Calculated properties

formula  symmetry  system  theory  result
ZrTa₂SiC₂  P6₃mc, hexagonal  -  MACE-MPA-0 (machine-learned potential)  minimum optical phonon frequency ω_min at the Γ point (imaginary modes negative) 54.99 cm-1
Th₂N₂Se  P-3m1, trigonal  +2% uniaxial deformation along [1-100], cell otherwise fixed  r2SCAN  minimum optical phonon frequency ω_min at the Γ point (imaginary modes negative) 94.62 cm-1; ε_∞ (isotropic average) 7.329; n_avg (long-wavelength limit, mean over directions) 2.707